| Compound | Space group | System | Functional | Remark | Result | observed |
|---|---|---|---|---|---|---|
| monoclinic Ge5Si2C9 | Pm | neutral carbon-site vacancy (site 8 of 9), 32-atom supercell, referenced to the pure elements | PET-OMAD-S (machine-learned potential) | - | formation energy -0.1 eV | - |
| orthorhombic BaCuPd2O4 | Ama2 | - | LDA | - | density of states within about 0.4 eV of the Fermi level 0.506 states/eV per atom | - |
| FePt5Zn4 | P4/mmm | - | HSE12 | - | theoretical band gap 0.0 eV | - |
| AuInTe2 | - | neutral antisite tellurium on the indium sublattice in a sheet, simulation box of 32 atoms | HSE06 | - | electron affinity 4.2 eV | - |
| tetragonal indium monophosphide (InP) | P4_2/mnm | (001) face, 18.7 Å thick film | vdW-DF3-opt2 | - | theoretical band gap 0.6 eV | bulk InP (zincblende, F-43m): band gap = 1.34 eV (300 K) |
| NaCa3Bi2H | Immm | (100) surface, 4.6 Å film | LDA | - | theoretical smallest direct gap 1.015 eV | - |
| orthorhombic Ti4GaN2 | Cmcm | cadmium substituting for gallium, 1 out of 6 | r2SCAN+SOC | doubtful: it includes the strain energy of another functional's geometry | substitution energy 1.8 eV | - |
| monoclinic thallium monotelluride (TlTe) | C2/c | lead substituting for thallium, 1 out of 16 | PET-OMAD-S (machine-learned potential) | - | substitution energy -0.1 eV | - |
| monoclinic Co2Pd2Ni5 | C2/m | - | r2SCAN | - | bulk modulus 207 GPa | - |
| rhombohedral YHfN2(11-20) slab | R-3m | 9.8 Å thick film | r2SCAN | - | mean distance to the nearest neighbour 2.204 Å; distance between the film's outermost nuclei 8.734 Å; shortest distance between two atoms 2.091 Å | - |
| orthorhombic CuAlSSe | I2_12_12_1 | germanium substituting for aluminum, 1 out of 8 | r2SCAN | - | substitution energy 2.9 eV | - |
| tetragonal TaNb2(001) slab | I4/mmm | 19.7 Å thick film | HISS+SOC | - | work function 3.6 eV | - |
| monoclinic Mn2Co4AlSn | C2/m | - | HSE06 | - | theoretical band gap 0.0 eV | - |
| orthorhombic IrAl3(100) slab | Pnma | 10.6 Å thick film | LDA | - | density of states within about 0.2 eV of the Fermi level 0.467 states/eV per atom | - |
| orthorhombic Li2TlCl3 | Immm | - | r2SCAN | - | theoretical band gap 4.2 eV | - |
| cubic Fr2PdBr6(111) slab | Fm-3m | 18.6 Å thick film | r2SCAN+D3(BJ)+SOC | doubtful: it includes the strain energy of another functional's geometry | surface energy 0.1 J/m2 | - |